compound, space group, system, method, remark, result
m-HfO2, -, "complex of a H interstitial and a N interstitial, net spin 1 μB at charge +3 and 0 μB at charge +2, in a metastable form at charge +2", hybrid DFT (HSE06), the pair isn't bound at some charges; such energies were too low in their lab check, vertical emission energy for radiative electron capture at charge state +3 1.85 eV
zinc-blende Si0.5Ge0.5, -, "complex of Sb on the Si site and a H interstitial, an ordered alloy, net spin 0 μB at charge +2 and 1 μB at charge +1, in a metastable form at charge +1", HISS, one charge is never the lowest (negative U); the pair isn't bound at some charges; such values missed their lab check, "vertical emission energy for radiative electron capture at charge state +2 0.51 eV; vertical photoionization energy for electron emission from charge state +1 0.69 eV; vertical PL energy, valence band hole captured by the defect at q = +1 0.66 eV; Franck-Condon photoionization energy for hole release from charge +2 0.84 eV"
α-quartz SiO2, P3221, "H interstitial, net spin 1 μB at charge 0 and 0 μB at charge -1", hybrid DFT (HSE06), one charge is never the lowest (negative U); such energies were too low in their lab check, "vertical emission energy for radiative electron capture at charge state 0 0.44 eV; vertical photoionization energy for electron emission from charge state -1 5.71 eV; vertical PL energy, valence band hole captured by the defect at q = -1 2.11 eV; Franck-Condon photoionization energy for hole release from charge 0 7.38 eV"
4H-SiC, P63mc, "Tc on Si's site, on the hexagonal site of Si, net spin 1 μB at charge 0 and 0 μB at charge -1", hybrid DFT (HSE06), such energies were too low in their lab check, "vertical emission energy for radiative electron capture at charge state 0 0.49 eV; vertical photoionization energy for electron emission from charge state -1 0.96 eV; vertical PL energy, valence band hole captured by the defect at q = -1 2.18 eV; Franck-Condon photoionization energy for hole release from charge 0 2.65 eV"
beta-Si3N4, P63/m, "Rh interstitial, net spin 2 μB at charge +1 and 1 μB at charge 0", DFT (r2SCAN), such energies were too low in their lab check, "vertical emission energy for radiative electron capture at charge state +1 1.67 eV; vertical photoionization energy for electron emission from charge state 0 3.60 eV; vertical PL energy, valence band hole captured by the defect at q = 0 1.39 eV; Franck-Condon photoionization energy for hole release from charge +1 3.32 eV"
monoclinic ZrO2, P21/c, "Mo on Zr's site, net spin 2 μB at charge 0 and 3 μB at charge -1", HISS, such values missed their lab check, vertical emission energy for radiative electron capture at charge state 0 0.30 eV; vertical photoionization energy for electron emission from charge state -1 3.17 eV
diamond cubic Si, Fd-3m, "interstitial Cd, net spin 1 μB at charge +1 and 0 μB at charge 0, in a metastable form at charge +1", HISS, one charge is never the lowest (negative U); such values missed their lab check, vertical emission energy for radiative electron capture at charge state +1 0.51 eV; vertical photoionization energy for electron emission from charge state 0 1.40 eV; Franck-Condon photoionization energy for hole release from charge +1 0.91 eV
GaN, -, "Pt interstitial, net spin 1 μB at charge +1 and 0 μB at charge 0", hybrid DFT (HSE06), such energies were too low in their lab check, "vertical emission energy for radiative electron capture at charge state +1 1.38 eV; vertical photoionization energy for electron emission from charge state 0 2.63 eV; vertical PL energy, valence band hole captured by the defect at q = 0 0.59 eV; Franck-Condon photoionization energy for hole release from charge +1 1.84 eV"
beta-Ga2O3, C2/m, "C interstitial, net spin 1 μB at charge +1 and 0 μB at charge 0, in a metastable form at charge +1", HISS, one charge is never the lowest (negative U); such values missed their lab check, vertical emission energy for radiative electron capture at charge state +1 0.51 eV; vertical photoionization energy for electron emission from charge state 0 3.32 eV
α-Al2O3, -, "Os on the Al site, net spin 1 μB at charge 0 and 0 μB at charge -1", hybrid DFT (HSE06), such energies were too low in their lab check, "vertical emission energy for radiative electron capture at charge state 0 2.08 eV; vertical photoionization energy for electron emission from charge state -1 4.32 eV; vertical PL energy, valence band hole captured by the defect at q = -1 3.80 eV; Franck-Condon photoionization energy for hole release from charge 0 6.03 eV"